Computed values

Calculations on ordered HfSe1.5Te0.5 in Cm with optB88-vdW (remark: doubtful) yield an average DOS within approximately ±0.2 eV of the Fermi level of 0.104 states/eV per atom.
With DFT-PBE, we obtain for the VFeB2 (010) surface in Amm2 (7.5 Å film) an average DOS within approximately ±0.2 eV of the Fermi level of 0.663 states/eV per atom, a DOS spin polarization near EF of 3.89 % and a maximum spin magnetic moment on a single atom of 1.699 Bohr magnetons.
Calculations on the NiTeSe (11-20) surface in P3m1 (9.3 Å film) with DFT-PBE yield an average DOS within approximately ±0.2 eV of the Fermi level of 0.505 states/eV per atom.
With DFT-PBE, we obtain for the (001) surface of Zr2TaC3 in I4/mmm (13.8 Å film) an average DOS within approximately ±0.2 eV of the Fermi level of 0.185 states/eV per atom.
Calculations on a (11-20) film of NiAl (about 8 Å thick ({110} on the underlying cubic axes), with In for the outermost Al) with DFT-PBE yield an average DOS within approximately ±0.2 eV of the Fermi level of 0.714 states/eV per atom.
With DFT-r2SCAN, we obtain for the (11-20) surface of HfTaNb2N4 in P3m1 (4.5 Å film) an average DOS within approximately ±0.2 eV of the Fermi level of 0.629 states/eV per atom.
Calculations on the LiAg (10-10) surface in R-3m (5.9 Å film) with DFT-PBE yield an average DOS within approximately ±0.2 eV of the Fermi level of 0.384 states/eV per atom.
With DFT-r2SCAN, we obtain for the NiCu (11-20) surface in P-6m2 (4.9 Å film) an average DOS within approximately ±0.2 eV of the Fermi level of 0.771 states/eV per atom, a DOS spin polarization near EF of -55.60 % and a maximum spin magnetic moment on a single atom of 0.764 Bohr magnetons.
Calculations on the W2Ta (10-10) surface in P-3m1 (3.9 Å film) with DFT-PBEsol yield an average DOS within approximately ±0.2 eV of the Fermi level of 1.224 states/eV per atom.
With DFT-PBEsol, we obtain for a (001)-oriented film of ThN (about 13 Å thick, with Hf for the outermost Th) an average DOS within approximately ±0.2 eV of the Fermi level of 0.433 states/eV per atom.
With DFT-PBEsol, we obtain for the RuNi2Si6 (100) surface in I4/mmm (3.9 Å film) an average DOS within approximately ±0.2 eV of the Fermi level of 0.456 states/eV per atom.
With DFT-PBE, we obtain for a (10-10)-oriented film of MnNbAs2 (about 9 Å thick, with P for the outermost As) an average DOS within approximately ±0.2 eV of the Fermi level of 0.710 states/eV per atom, a DOS spin polarization near EF of -25.42 % and a maximum spin magnetic moment on a single atom of 3.275 Bohr magnetons.
With DFT-PBEsol, we obtain for the Ta (110) surface in Im-3m (13.9 Å film) an average DOS within approximately ±0.2 eV of the Fermi level of 1.278 states/eV per atom.
With DFT-PBE, we obtain for a (100)-oriented film of In6Al (about 12 Å thick, with Mg for the outermost In) (remark: doubtful) an average DOS within approximately ±0.2 eV of the Fermi level of 0.419 states/eV per atom.
Calculations on AuCuSn2 in Imm2 with DFT-PBEsol yield an average DOS within approximately ±0.2 eV of the Fermi level of 0.311 states/eV per atom.
Calculations on ordered CdS0.5Se0.5 in P4/mmm with DFT (LDA) (remark: doubtful) yield an average DOS within approximately ±0.2 eV of the Fermi level of 0.164 states/eV per atom.
With DFT-PBEsol, we obtain for a (110)-oriented film of TaC (about 8 Å thick) (remark: doubtful) an average DOS within approximately ±0.2 eV of the Fermi level of 0.434 states/eV per atom.
With DFT-PBEsol, we obtain for the ordered In0.2Al0.8 (110) surface in I4/mmm (4.2 Å film) (remark: doubtful) an average DOS within approximately ±0.2 eV of the Fermi level of 0.553 states/eV per atom.
Calculations on the ε-FeSi-type NiSi (001) surface (11.3 Å film) with DFT-PBE yield an average DOS within approximately ±0.2 eV of the Fermi level of 0.367 states/eV per atom.
With DFT-PBEsol, we obtain for the rock-salt InN (001) surface (9.3 Å film) (remark: doubtful) an average DOS within approximately ±0.2 eV of the Fermi level of 0.063 states/eV per atom.
Calculations on the CoNi2Si6 (100) surface in I4/mmm (5.7 Å film) with DFT-PBEsol yield an average DOS within approximately ±0.2 eV of the Fermi level of 0.535 states/eV per atom.
Calculations on the (100) surface of Y3Al2 in P42/mnm (8.2 Å film) with DFT-r2SCAN yield an average DOS within approximately ±0.2 eV of the Fermi level of 1.089 states/eV per atom.
With DFT-PBEsol, we obtain for the (001) surface of eta-AuSn4 in Ccce (13.0 Å film) (remark: doubtful) an average DOS within approximately ±0.2 eV of the Fermi level of 0.479 states/eV per atom.
Calculations on the ordered NbW0.5Mo0.5 (010) surface in Cmmm (9.1 Å film) with WC yield an average DOS within approximately ±0.2 eV of the Fermi level of 0.923 states/eV per atom.
Calculations on InSbTe3 in R3m with PBE+D3(BJ) (remark: doubtful) yield an average DOS within approximately ±0.2 eV of the Fermi level of 0.168 states/eV per atom.
With DFT-r2SCAN, we obtain for a (100)-oriented film of Fe2Co4Ni (about 10 Å thick (on the ordered crystal's own axes)) an average DOS within approximately ±0.2 eV of the Fermi level of 0.787 states/eV per atom, a DOS spin polarization near EF of -64.75 % and a maximum spin magnetic moment on a single atom of 3.002 Bohr magnetons.
With DFT-PBE, we obtain for the tetragonal WSi2 (101) surface in I4/mmm (14.9 Å film) an average DOS within approximately ±0.2 eV of the Fermi level of 0.377 states/eV per atom.
Calculations on Sc2PtZn in Fm-3m with DFT (LDA) yield an average DOS within approximately ±0.2 eV of the Fermi level of 0.571 states/eV per atom and an average band velocity magnitude at EF of 4.283 10⁵ m/s.
Calculations on ordered PtSSe0.5Te0.5 in Cm with DFT (LDA) yield an average DOS within approximately ±0.2 eV of the Fermi level of 0.243 states/eV per atom.
Calculations on the Cu3Au-type PdCu3 (111) surface (6.4 Å film) with DFT (LDA) (remark: doubtful) yield an average DOS within approximately ±0.2 eV of the Fermi level of 0.337 states/eV per atom.
With DFT-PBE, we obtain for the rutile RuO2 (001) surface (7.7 Å film) an average DOS within approximately ±0.2 eV of the Fermi level of 0.491 states/eV per atom.
Calculations on a two-dimensional structure of SiTe2 in P-3m1 (2 layers) with DFT (LDA) yield an average DOS within approximately ±0.2 eV of the Fermi level of 0.483 states/eV per atom.